Within r2SCAN meta-GGA, Bi2O2(TeO3) in Aem2 is found to have a modulus of rigidity (G) of 28 GPa and an elastic modulus (E) of 70 GPa. Mg₄In₅Ga in P1̄ was studied in r2SCAN meta-GGA, where its modulus of rigidity (G) equals 14 GPa and its elastic modulus (E) equals 39 GPa.